Calculated properties

Q: What does DFT-PBEsol give for the point defect Mo_Ta (site 1 of 3) in InTa5 in C2/m, No. 12 (1 of 20 replaced)?
A: The density of states within about 0.4 eV of the Fermi level is 0.848 states/eV per atom.